Formula	Space group	Case	Functional	Remark	Result
clean Si(001)-2×1 with −1.5% in-plane biaxial strain	-	reaction N (adatom) + Si (top layer) → N (top layer) + Si (adatom) (an adatom's exchange into the top layer), 2.29 nm² surface cell	r2SCAN+rVV10	-	zero-point correction to the activation barrier -0.05 eV; zero-point correction to the reaction energy -0.03 eV
gaseous Ta(NtBu)(NEt2)	-	name: (tert-butylimido)(diethylamido)tantalum	ωB97X-D3(BJ)	-	zero-point energy 7.254 eV
zinc-blende GaSb	F-43m	Mg on Ga's site, charge -1, no free-carrier scattering, 1e20 defects/cm³, 300 K, relaxation-time approximation	PBEsol (partly with r2SCAN force constants) + T-matrix and Boltzmann transport	the same calculation in r2SCAN missed its lab check on dopants that give free carriers; the defect's scattering is probably a little low; the host's gap nearly or wholly closes in this functional	phonon frequency (below which 50% of the heat is carried) 0.96 THz; phonon mean free path (below which 50% of the heat is carried) 330 nm
alpha-cristobalite SiO2(101) with 4.9 surface NH2 sites/nm²	-	reaction N-H* + HfCl4 → N-HfCl3* + HCl, at a gas pressure of 10 Pa, in a 1.63 nm² simulation cell	transition-state theory on HSE06-D3(BJ)//r2SCAN+rVV10	r2SCAN+rVV10 missed its lab check on sticking probabilities; the slab has a lower form; the surface is metastable, as it has a lower form	Arrhenius activation energy of the reaction from the adsorbed state (250 °C) 1.06 eV; log10 of the rate constant of the reaction from the adsorbed state in s⁻¹ (250 °C) 1.3; log10 of the reverse rate constant in s⁻¹ (250 °C) 11.5; log10 of the reaction probability per collision (250 °C) -0.3
aqueous cleavage of the In-O bond of In(OH)2(H2O)-OGa(OH)2(H2O) (a cluster model of an oxide of In, Ga, Zn or Sn, such as IGZO or ITO) by HF with H3O⁺	-	etchant conc. 1 M, its parts pre-associated, 3 added explicit waters, alternate to the lowest path located, metal takes up the entering group first	r2SCAN-D4/SMD//B3LYP-D4	this method missed its lab check; the metal has fewer neighbors than in many solids, so may react far more easily than its film; the metal may hold too few waters; ωB97M-V's barriers on metals are below measured ones; forms with a further bridge, which can be much lower, were left out	Gibbs energy barrier at 25 °C (largest rise from the reactants or any minimum reached first) 56.0 kJ/mol
V_In near the a-Al2O3/bixbyite-In2O3(001) interface	-	3.7 Å past interface 1 into the bixbyite In2O3	TASK	one site in one model; shallow levels aren't counted	stable charge with the Fermi level at the VBM of bixbyite In2O3 1 e; stable charge with the Fermi level at the CBM of bixbyite In2O3 -3 e
gas-phase reaction MoOCl4 + SiF(OSiH3)3 → Mo(OSi(OSiH3)3)Cl4F	-	second reactant: a molecular model of a fluoride; surface modeled: silica	ωB97X-D3(BJ)	-	Hirshfeld charge on the Mo in the first reactant 0.82 e; Si-F distance (reacting bond in the second reactant) 1.58 Å; Si-F Mayer bond order (reacting bond in the second reactant) 1.22; Hirshfeld charge on the Si at the reaction site in the second reactant 0.63 e
Si–N bond cleavage in the silicon nitride cluster model Si(NHSiH3)2(OH)-NHSiH3 by HF with acetic acid in aqueous solution	-	with 3 extra water molecules treated explicitly, 1 mol L⁻¹ preassembled etchant, via an associative pathway	ωB97M-V/C-PCM//B3LYP-D4	this method missed its lab check; ωB97M-V's Si-N barriers are far below those from measured etch rates	Gibbs energy barrier at 25 °C (largest rise from the reactants or any minimum reached first) 43.1 kJ/mol; log10 of the Eyring rate per bond in s⁻¹ (25 °C, 1 mol/L of preassociated etchant) 5.2
Mo(110) surface with a 1/2 ML (2×1) oxygen overlayer in threefold sites	-	surface O atom (bonded to 3 Mo, and to Ti of the adsorbate; 0.1 Å above the adsorbate-free surface's top heavy atom; one of 2 alike) beside the adsorbed product of the step Ti(NMe2)4 → Ti(NMe2)3* + NMe2*, at a coverage of 0.89/nm²	PBEsol ΔSCF on r2SCAN+rVV10 geometries	its lab check passed, but had no case like this; the product may have lower forms	core-level O 1s binding energy (from the Fermi level, calibrated to one measured line) 530.94 eV
amorphous Al2O3 with 7.2 OH groups/nm²	-	O atom (bonded to C, and to Al of the surface) of intact adsorbed RuCpEt(CO)2, at a coverage of 0.90/nm²	HSE06 ΔSCF on r2SCAN+rVV10 geometries	not checked against measurements; one small patch, and a learned potential made the glass; the surface is metastable, as it has a lower form	core-level O 1s binding-energy shift (relative to O bonded to C in gaseous RuCpEt(CO)2) 0.10 eV
GaAs(110) with one OH on each top Ga and one H on each top As, with adsorbed SiCl4	-	not dissociated, surface concentration 0.74E14 cm-2	r2SCAN+rVV10	the surface is metastable, as it has a lower form; at best metastable, as a reacted form is lower in r2SCAN+rVV10	shortest bond from adsorbate Si to surface O 1.73 Å; largest change in Si-Cl bond length on adsorption 0.211 Å
otherwise clean Si(001)-2×1 with rebonded SB steps	-	reaction H* + H* → H2(g) (recombinative desorption) at the two atoms of the upper terrace's last dimer (Si-H and Si-H), 4.73 nm² cell	transition-state theory on RPBE//r2SCAN+rVV10	r2SCAN+rVV10 missed its lab check on barriers; the steps were kept buckled, though a level form with spins is lower in some methods	log10 of the rate constant of crossing the barrier in s⁻¹ (400 °C) -2.9; log10 of the rate constant of crossing the barrier in s⁻¹ (600 °C) 0.9; log10 of the rate constant of crossing the barrier in s⁻¹ (800 °C) 3.3; log10 of the rate constant of crossing the barrier in s⁻¹ (1000 °C) 4.9
W (110), bare	-	HfCl4 adsorbed on a full inhibitor layer of acetic acid (bound by AcOH → C2H3O2* + ½ H2; 7.4 per nm²), less one molecule per cell,, 1.48 nm² supercell	r2SCAN+rVV10	not checked against measurements; a better pose may have been missed	molecular adsorption energy (negative if bound) -0.37 eV
gaseous CF2I2	-	name: difluorodiiodomethane	binary-encounter-Bethe (BEB) theory on Hartree-Fock orbitals with an ωB97M-V threshold	not checked against measurements	total electron-impact ionization cross section at 70 eV 12.6 Å²; total electron-impact ionization cross section at 100 eV 12.1 Å²; total electron-impact ionization cross section at 200 eV 9.51 Å²; total electron-impact ionization cross section at 500 eV 5.60 Å²; total electron-impact ionization cross section at 1000 eV 3.40 Å²
OH-terminated m-HfO2(-111) (terminal OH: 2.3 nm⁻², bridging OH: 2.3 nm⁻²)	-	O atom (in C6H18HfN3O3; bonded to 2 O) of the adsorbed product of the step O-Hf(NMe2)3* + O3 → O-Hf(NMe2)2(NMeCH2-OOOH)* (earlier: Hf(NMe2)4 binds at O-H and loses NMe2 as HNMe2), at a coverage of 0.76/nm²	r2SCAN ΔSCF on r2SCAN+rVV10 geometries	not checked against measurements; the product may have lower forms	initial-state part of the O 1s shift (relative to O bonded to 2 O in gaseous O3) -4.58 eV
180° wall between polar domains on the (31-40) plane of wurtzite AgI	-	IDB* model, kink interval 3½ cells, step mechanism: kink motion	LDA on r2SCAN+rVV10 geometries	not checked against measurements; a lower form on the path isn't counted	wall energy 6 mJ/m²; barrier for the whole wall to move one step 26.5 mJ/m²